Simulation summary

| crystal | case | theory | remark | internal electric field along the film normal (positive along the polarization) [MV/cm] |
|---|---|---|---|---|
| shorted FeCAP made of (001)-oriented Pca21 Hf0.5Zr0.5O2 and Ta(110) electrodes | MFM stack with abrupt interfaces, single-domain ordered-alloy FE of 8 cation layers, BCC tantalum strained to the FE lattice, P counted from nonpolar cubic fluorite | RPBE on r2SCAN+rVV10 geometries | not checked against measurements | 2.0 |
| a shorted capacitor of polar (Pca21) Hf0.5Zr0.5O2 (111) between Ru(0001) electrodes | 6 cation planes thick, ordered alloy, hcp Ru strained to fit the film, abrupt single-domain model, polarization counted from cubic fluorite, with W in place of all the outermost cations and 1 O added for each outermost cation at its top interface, polarized toward the top interface | RPBE on r2SCAN+rVV10 geometries | not checked against measurements; the film became distorted at an interface | -2.3 |
| shorted ferroelectric capacitor with P4mm PbTiO3(001) meeting the terminal Rh plane of RhAl(001) at both interfaces | 16 cation planes thick, ending in TiO2 below and PbO above, CsCl-type RhAl strained to fit the film, abrupt single-domain model, polarized away from the top interface | PBEsol on r2SCAN+rVV10 geometries | not checked against measurements; the electrode is strained by up to 7.8%; carriers spilled into the film in r2SCAN+rVV10, so barriers and fields reflect a pinned band edge, not the interface | -3.4 |
| Mo(110)/w-Al0.67Sc0.33N(0001)/Mo(110) capacitor in short circuit | thickness 6 cation layers, zigzag-chain ordering of the minority cation, bcc-Mo strained to the film's in-plane lattice, single domain, abrupt interfaces | TASK on r2SCAN+rVV10 geometries | not checked against measurements; the film is so thin that its interfaces distort its middle | 4.3 |
| Al(111)/w-Al0.67Sc0.33N(0001)/Al(111) capacitor in short circuit | 8 cation planes thick, ordered alloy with zigzag chains of the rarer cation, fcc Al strained to fit the film, abrupt single-domain model, with 1/3 O added for each outermost cation at its top interface, polarized away from the top interface | RPBE on r2SCAN+rVV10 geometries | not checked against measurements; an electrode reconstructed | -4.9 |
| Mo(110)/w-AlN(0001)/Mo(110) capacitor in short circuit | t_FE = 8 cation layers, Mo (bcc) strained to the FE, abrupt interfaces, single domain | RPBE on r2SCAN+rVV10 geometries | not checked against measurements | 3.5 |
| Ta(110)/w-Al0.67Sc0.33N(0001)/Ta(110) capacitor in short circuit | 8 cation planes thick, ordered alloy with zigzag chains of the rarer cation, bcc Ta strained to fit the film, single domain | RPBE on r2SCAN+rVV10 geometries | not checked against measurements; the electrode is strained by up to 5.2%; an interface reacted | 0.5 |
| ferroelectric t-PbTiO3(001) (P4mm) between (001)-oriented platinum plates with no voltage across them | 17-cation-layer film, TiO2 termination, biaxial epitaxial strain of -3%, fcc-Pt strained to the film lattice, abrupt monodomain model | LDA on r2SCAN+rVV10 geometries | not checked against measurements | 0.7 |
| (0001)-oriented WZ AlN between two shorted SrRuO3(001) electrodes terminated by RuO2 planes | 8 cation planes thick, cubic perovskite SrRuO3 strained to fit the film, single domain | r2SCAN+rVV10 | not checked against measurements; an electrode reconstructed; an interface reacted; sensitive to spin | -5.1 |
| wurtzite GaN(0001) sandwiched between short-circuited B-terminated ZrB2(0001) electrodes | film thickness 8 cation planes, AlB2-structured ZrB2 strained in-plane to match the film, atomically sharp interfaces, single-domain state | PBEsol on r2SCAN+rVV10 geometries | not checked against measurements; sensitive to the k-mesh; a band edge is near the Fermi level in r2SCAN+rVV10, so carriers may spill into the film | 6.8 |
| shorted FeCAP made of (001)-oriented Pca21 Hf0.5Zr0.5O2 and Mo(110) electrodes | 8 cation layers, chemically ordered alloy, body-centered cubic Mo strained into lattice match with the film, sharp-interface monodomain model, P relative to Fm-3m fluorite, top-interface N excess of 1/2 per terminating cation, polarized from top to bottom | LDA on r2SCAN+rVV10 geometries | not checked against measurements | 0.0 |
| TaN/Al0.75Sc0.25N/TaN stack in short circuit ((0001)-oriented wurtzite film, N-terminated (111) electrodes) | monodomain ordered-alloy ferroelectric (zigzag minority-cation chains) 8 cation layers thick, B1 TaN constrained to its in-plane lattice, abrupt interfaces | LDA on r2SCAN+rVV10 geometries | not checked against measurements; an electrode reconstructed | 2.2 |